{"formula": "scheelite-type BaMoO4", "sg": "I41/a", "case": "(001) surface, 6.3 Å film", "xc": "v2-sregTM", "EA [eV]": 2.6}
{"formula": "Mg3S2Se", "sg": "#71", "case": "(010) slab, 7.9 Å film", "xc": "DFT-HSE06", "specific surface energy [J m⁻²]": 0.4}
{"formula": "Ba5Al5Si", "sg": "P-6m2", "case": "La substituting for Ba (5-fold site), 1 in 15", "xc": "r2SCAN+SOC", "remark": "doubtful: it includes the strain energy of another functional's geometry", "substitution energy [eV]": -0.5}
{"formula": "A15 trichromium silicide", "case": "magnesium incorporated on the silicon sublattice (Mg_Si), 1 in 8", "xc": "DFT-r2SCAN", "N(E) within ~0.4 eV of EF [states/eV per atom]": 0.646}
{"formula": "Pt2Au13", "sg": "#2", "case": "neutral vacancy on the gold sublattice (V_Au) (site 4 of 7), 30-atom cell, Au-rich", "xc": "DFT-HSE06", "remark": "doubtful: it includes the strain energy of another functional's geometry", "E_form [eV]": 0.7}
{"formula": "MgSc2SnO6", "sg": "#164", "case": "(10-10) slab, 11.6 Å film", "xc": "DFT-HSE06", "EA [eV]": 3.3}
{"formula": "MoVPt2Se8", "sg": "#3", "case": "two-dimensional (2D) nanosheet, 2 layers", "xc": "DFT-HSE06", "EA [eV]": 4.6}
{"formula": "ordered Cs0.5K0.5NaTe", "sg": "#11", "xc": "MACE-MPA-0 (machine-learned potential)", "formation energy per atom [eV atom⁻¹]": -1.0}
{"formula": "Zr2RuZn", "sg": "#123", "case": "(110) slab, 11.5 Å film", "xc": "DFT-PBEsol", "N(E) within ~0.2 eV of EF [states/eV per atom]": 0.558}
{"formula": "ordered Hg0.75Zn0.25Te", "sg": "#160", "case": "(11-20) slab, 9.1 Å film", "xc": "DFT-HSE06", "calculated minimum direct band gap [eV]": 1.540}
{"formula": "Sc2Pd2Sn", "sg": "#166", "case": "(0001) slab, 4.9 Å film", "xc": "PBEsol+DMFT", "largest long-lived d-shell local moment in the paramagnetic state [μ_B]": 0.000, "instantaneous d-shell moment (maximum over sites) [μ_B]": 0.730, "quasiparticle mass enhancement factor m*/mb": 1.003}
{"formula": "SrIrIn6", "sg": "#51", "case": "neutral vacancy on the strontium sublattice (V_Sr), 32-atom cell", "xc": "DFT-r2SCAN", "mean radial displacement of the defect's first coordination shell (positive outward) [Å]": -0.070, "largest host-atom relaxation distance [Å]": 0.116}
{"formula": "ScZr2InN", "sg": "#123", "xc": "DFT (LDA)", "N(E) within ~0.4 eV of EF [states/eV per atom]": 0.678}
{"formula": "SrMgAlSn2", "sg": "#119", "case": "neutral nitrogen at an interstitial site (N_i), 45-atom cell, from the pure elements", "xc": "MACE-MPA-0 (machine-learned potential)", "E_form [eV]": -0.4}
{"formula": "Pt9AlSn2", "sg": "P4/mmm", "case": "neutral Sn vacancy, 24-atom cell", "xc": "DFT-r2SCAN", "mean radial displacement of the defect's first coordination shell (positive outward) [Å]": -0.046, "largest host-atom relaxation distance [Å]": 0.112}
{"formula": "YScPt", "sg": "P31m", "case": "Hf substituting for Y, 1 in 9", "xc": "DFT-r2SCAN", "lattice constant a [Å]": 7.074, "cell length c [Å]": 4.649, "mean dopant–neighbour distance over the 15 closest atoms [Å]": 3.314, "relative change in volume per atom [%]": -1.245}
{"formula": "Cs3Rb2CuBiSb", "sg": "#160", "xc": "BLYP", "elastic-constant Debye temperature TD [K]": 102.4}
{"formula": "In2S5", "sg": "C2/m", "xc": "DFT (LDA)", "remark": "doubtful: it includes the strain energy of another functional's geometry", "formation energy per atom [eV atom⁻¹]": -0.3}
{"formula": "Sr2Mg6Zn3", "sg": "P31m", "case": "neutral Sr vacancy, 33-atom cell", "xc": "DFT-HSE06", "N(E) within ~0.4 eV of EF [states/eV per atom]": 0.524}
{"formula": "VP2O7", "sg": "P1", "case": "neutral O vacancy (site 2 of 4), 40-atom cell", "xc": "DFT-HSE06", "calculated largest eigenvalue gap in the neighborhood of the Fermi level [eV]": 3.781, "calculated highest occupied to lowest unoccupied eigenvalue gap [eV]": 3.781, "total magnetization of the cell [μ_B]": 4, "largest local spin magnetic moment μ_spin [μ_B]": 0.785}
{"formula": "Cs2Cd2SnTe4", "sg": "#12", "case": "(010) slab, 7.0 Å film", "xc": "DFT-PBEsol", "ionization energy [eV]": 3.1}
{"formula": "MgBeCd2Te4", "sg": "#8", "case": "(010) slab, 4.4 Å film", "xc": "DFT-HSE06", "calculated bandgap [eV]": 3.2}
{"formula": "YSc2In3N6", "sg": "#25", "case": "neutral yttrium antisite on the indium site (Y_In) (site 1 of 3), 24-atom cell, from the pure elements", "xc": "DFT-PBEsol", "E_form [eV]": -4.0}
{"formula": "FePO4", "sg": "P-1", "case": "neutral O vacancy (site 3 of 4), 36-atom cell, from the pure elements", "xc": "r2SCAN+rVV10", "remark": "doubtful: it includes the strain energy of another functional's geometry", "E_form [eV]": 4.6}